{"compound": "MgMnO₃ ilmenite", "method": "r²SCAN+U", "ρ [g/cm^3]": 4.37, "ΔE vs. competing phases [meV/atom]": -17}
{"compound": "MgCd", "space_group": "Pmma, no. 51", "method": "r²SCAN", "ρ [g/cm^3]": 5.44, "ΔE vs. competing phases [meV/atom]": -32, "atomisation energy per atom [eV atom⁻¹]": 1.50, "density of states at the Fermi level [per eV per atom]": 0.27}
{"compound": "Al₂CrS₄", "space_group": "I4̄, no. 82", "method": "r²SCAN", "ρ [g/cm^3]": 2.54, "atomisation energy per atom [eV atom⁻¹]": 4.30, "measured": "Al2CrS4 (spinel, Fd-3m): density 3.18 g/cm³ (X-ray density)"}
{"compound": "chromium trioxide", "space_group": "Ama2, no. 40", "method": "r²SCAN+rVV10", "ρ [g/cm^3]": 3.02, "ΔE vs. competing phases [meV/atom]": 42, "atomisation energy per atom [eV atom⁻¹]": 4.73, "measured": "density 2.82 g/cm³ (orthorhombic, X-ray), cohesive energy 1733.6 kJ/mol (298.15 K, atomisation enthalpy at 298 K)"}
{"compound": "La₄Be₂Sb₅As₃", "space_group": "Pmm2, no. 25", "method": "r²SCAN+rVV10", "ρ [g/cm^3]": 6.59, "ΔE vs. competing phases [meV/atom]": 35, "atomisation energy per atom [eV atom⁻¹]": 4.40, "density of states at the Fermi level [per eV per atom]": 0.23}
{"compound": "NaMn2O3", "space_group": "Immm", "method": "r²SCAN", "ρ [g/cm^3]": 4.76, "ΔE vs. competing phases [meV/atom]": 50, "atomisation energy per atom [eV atom⁻¹]": 4.64, "density of states at the Fermi level [per eV per atom]": 0.12}
{"compound": "FeWN₂", "space_group": "P6₃/mmc, no. 194", "method": "PBE", "ρ [g/cm^3]": 11.30, "ΔE vs. competing phases [meV/atom]": 96, "atomisation energy per atom [eV atom⁻¹]": 6.18, "density of states at the Fermi level [per eV per atom]": 0.50}
{"compound": "Cs₂FeIF₆", "space_group": "P4/m, no. 83", "method": "r²SCAN+U", "ρ [g/cm^3]": 4.33, "ΔE vs. competing phases [meV/atom]": 151}
{"compound": "V₂WReB₄", "space_group": "Imm2, no. 44", "method": "PBE", "ρ [g/cm^3]": 11.09, "ΔE vs. competing phases [meV/atom]": 16, "atomisation energy per atom [eV atom⁻¹]": 7.12, "density of states at the Fermi level [per eV per atom]": 0.41}
{"compound": "EuRu₂Ge₂", "space_group": "Fddd, no. 70", "method": "r²SCAN", "ρ [g/cm^3]": 8.34, "ΔE vs. competing phases [meV/atom]": 40, "atomisation energy per atom [eV atom⁻¹]": 5.07, "density of states at the Fermi level [per eV per atom]": 0.49}
{"compound": "NiMnO₃", "space_group": "R3c, no. 161", "method": "r²SCAN+rVV10", "ρ [g/cm^3]": 5.86, "atomisation energy per atom [eV atom⁻¹]": 5.12}
{"compound": "Re₃S₄Br", "space_group": "P1̄, no. 2", "method": "PBE", "ρ [g/cm^3]": 6.36, "ΔE vs. competing phases [meV/atom]": 20, "atomisation energy per atom [eV atom⁻¹]": 5.21}
{"compound": "Na2MnSn", "space_group": "P6/mmm", "method": "r²SCAN", "ρ [g/cm^3]": 2.55, "ΔE vs. competing phases [meV/atom]": 320, "atomisation energy per atom [eV atom⁻¹]": 2.03}
{"compound": "BaSr₂BN₃", "space_group": "P4/mmm, no. 123", "method": "r²SCAN", "ρ [g/cm^3]": 4.54, "ΔE vs. competing phases [meV/atom]": 61, "atomisation energy per atom [eV atom⁻¹]": 4.75}
{"compound": "PbAl₂Te₄", "space_group": "I4̄, no. 82", "method": "r²SCAN+rVV10", "ρ [g/cm^3]": 5.46, "ΔE vs. competing phases [meV/atom]": 61, "atomisation energy per atom [eV atom⁻¹]": 3.41}
{"compound": "ScUO₄", "space_group": "C2/c, no. 15", "method": "r²SCAN", "ρ [g/cm^3]": 8.12, "ΔE vs. competing phases [meV/atom]": 39, "atomisation energy per atom [eV atom⁻¹]": 7.11}
{"compound": "ZrMnSb", "space_group": "F-43m", "method": "PBE", "ρ [g/cm^3]": 7.23, "ΔE vs. competing phases [meV/atom]": 273, "atomisation energy per atom [eV atom⁻¹]": 4.48, "density of states at the Fermi level [per eV per atom]": 1.39}
{"compound": "aluminum arsenate", "space_group": "P2₁2₁2, no. 18", "method": "r²SCAN", "ρ [g/cm^3]": 5.22, "ΔE vs. competing phases [meV/atom]": 62, "atomisation energy per atom [eV atom⁻¹]": 5.08, "measured": "AlAsO4 (trigonal, P3121): density 3.25 g/cm³ (298 K)"}
{"compound": "UTcB4", "space_group": "Cmmm", "method": "r²SCAN", "ρ [g/cm^3]": 10.23, "atomisation energy per atom [eV atom⁻¹]": 6.70}
{"compound": "Ta₄BTe", "space_group": "Cmcm, no. 63", "method": "PBE", "ρ [g/cm^3]": 13.29, "ΔE vs. competing phases [meV/atom]": 36, "atomisation energy per atom [eV atom⁻¹]": 7.22, "density of states at the Fermi level [per eV per atom]": 0.43}
{"compound": "K2Sr2NF3", "space_group": "R-3m", "method": "r²SCAN+rVV10", "ρ [g/cm^3]": 3.64, "ΔE vs. competing phases [meV/atom]": 2, "atomisation energy per atom [eV atom⁻¹]": 4.20}
{"compound": "Mg₂RhB₂", "space_group": "Immm, no. 71", "method": "r²SCAN", "ρ [g/cm^3]": 4.81, "ΔE vs. competing phases [meV/atom]": 108, "atomisation energy per atom [eV atom⁻¹]": 4.50, "density of states at the Fermi level [per eV per atom]": 0.36}
{"compound": "AgZnAsS₄", "space_group": "I4̄, no. 82", "method": "r²SCAN", "ρ [g/cm^3]": 3.86, "ΔE vs. competing phases [meV/atom]": 52, "atomisation energy per atom [eV atom⁻¹]": 3.05}
{"compound": "MnCrO3", "space_group": "P-1", "method": "r²SCAN+rVV10", "ρ [g/cm^3]": 5.24, "ΔE vs. competing phases [meV/atom]": 19, "atomisation energy per atom [eV atom⁻¹]": 5.44}
{"compound": "sodium bromate", "space_group": "P2₁3, no. 198", "method": "PBE", "ρ [g/cm^3]": 3.14, "ΔE vs. competing phases [meV/atom]": 60, "atomisation energy per atom [eV atom⁻¹]": 2.94, "measured": "density 3.339 g/cm³ (cubic, single crystal, 298 K)"}
{"compound": "GdPt₂Ge₂", "space_group": "I4/mmm, no. 139", "method": "r²SCAN", "ρ [g/cm^3]": 12.32, "ΔE vs. competing phases [meV/atom]": 95, "atomisation energy per atom [eV atom⁻¹]": 5.48, "density of states at the Fermi level [per eV per atom]": 0.54}
{"compound": "Y2BiO2", "space_group": "I4/mmm", "method": "PBE", "ρ [g/cm^3]": 6.78, "ΔE vs. competing phases [meV/atom]": -62, "atomisation energy per atom [eV atom⁻¹]": 6.12, "density of states at the Fermi level [per eV per atom]": 0.13}
{"compound": "Cs₂FeF₆", "space_group": "I4/mmm, no. 139", "method": "r²SCAN+U", "ρ [g/cm^3]": 4.01, "ΔE vs. competing phases [meV/atom]": -36}
{"compound": "Cu₃MoO₆", "space_group": "P1, no. 1", "method": "r²SCAN", "ρ [g/cm^3]": 5.69, "atomisation energy per atom [eV atom⁻¹]": 4.64}
{"compound": "MgPdF₆", "space_group": "R3̄, no. 148", "method": "r²SCAN", "ρ [g/cm^3]": 4.23, "ΔE vs. competing phases [meV/atom]": -69, "atomisation energy per atom [eV atom⁻¹]": 3.74, "measured": "density 4.21 g/cm³ (LiSbF6 type, X-ray)"}
{"compound": "CuCr2Se4", "space_group": "P-3m1", "method": "r²SCAN", "ρ [g/cm^3]": 5.75, "ΔE vs. competing phases [meV/atom]": 111, "atomisation energy per atom [eV atom⁻¹]": 3.60, "density of states at the Fermi level [per eV per atom]": 0.60, "measured": "CuCr2Se4 (spinel, Fd-3m): density 5.818 g/cm³ (ceramic, X-ray density)"}
{"compound": "pyrite-type nickel diselenide", "space_group": "Pa3̄, no. 205", "method": "r²SCAN", "ρ [g/cm^3]": 6.55, "ΔE vs. competing phases [meV/atom]": -36, "atomisation energy per atom [eV atom⁻¹]": 3.56, "measured": "density 6.7948 g/cm³ (300 K)"}